Calculated properties

polar Pca2₁ Hf0.5Zr0.5O2 containing Mg on 6.25% of cation sites together with compensating O-site vacancies on 3.12% of O sites, stress-free, one quasi-random Hf15Zr15Mg2O62 cell, uniform polarization reversal with oxygen crossing the cation planes, through Pbcm by r²SCAN+rVV10 → average anion displacement relative to the cations 0.749 angstrom, effective charge of an anion over its travel -2.00 e
AlN (wurtzite), Ca content 12.5% and Ti content 12.5% of cation sites, stress-free, one quasi-random Al36Ca6Ti6N48 cell, uniform polarization reversal through the layered hexagonal structure by r²SCAN+rVV10 → average anion displacement relative to the cations 1.138 angstrom, effective charge of an anion over its travel -3.04 e
polar Pca2₁ phase of Hf0.5Zr0.5O2 with 3.12 cat.% Sc and 3.12 cat.% Ta, stress-free, one quasi-random Hf15Zr15ScTaO64 cell, uniform polarization reversal with the polar and spacer layers swapping roles by r²SCAN+rVV10 → average anion displacement relative to the cations 0.571 angstrom, effective charge of an anion over its travel -1.96 e
polar orthorhombic (Pca21) HfO2 with Gd on 3.12% of the cation sites and Ta on 3.12% of the cation sites, stress-free, one quasi-random Hf30GdTaO64 cell, uniform polarization reversal with the polar and spacer layers swapping roles by r²SCAN+rVV10 → average anion displacement relative to the cations 0.573 angstrom, effective charge of an anion over its travel -1.95 e
polar Pca2₁ ZrO2 containing Pb on 9.38% of cation sites together with compensating O-site vacancies on 4.69% of O sites, stress-free, one quasi-random Zr29Pb3O61 cell, uniform polarization reversal with oxygen crossing the cation planes, through Pbcm by r²SCAN+rVV10 → average anion displacement relative to the cations 0.669 angstrom, effective charge of an anion over its travel -2.08 e
polar Pca2₁ phase of HfO2 with 12.5 cat.% Al and 12.5 cat.% Nb, stress-free, one quasi-random Hf24Al4Nb4O64 cell, uniform polarization reversal with the polar and spacer layers swapping roles by r²SCAN+rVV10 → average anion displacement relative to the cations 0.393 angstrom, effective charge of an anion over its travel -1.91 e
Pca2_1 Hf0.5Zr0.5O2:(Gd,Ti) with 6.25% Gd and 3.12% Ti on the cation sublattice and 1.56% charge-compensating V_O on the O sublattice, stress-free, one quasi-random Zr15Hf14Gd2TiO63 cell, uniform polarization reversal through the tetragonal structure by r²SCAN+rVV10 → average anion displacement relative to the cations 0.525 angstrom, effective charge of an anion over its travel -1.96 e
polar orthorhombic (Pca21) Hf0.5Zr0.5O2 with Mg on 3.12% of the cation sites and compensating vacancies on 1.56% of the O sites, (111) film at 0% biaxial strain, one quasi-random Zr16Hf15MgO63 cell, uniform polarization reversal with the polar and spacer layers swapping roles by r²SCAN+rVV10 → average anion displacement relative to the cations 0.547 angstrom, effective charge of an anion over its travel -1.96 e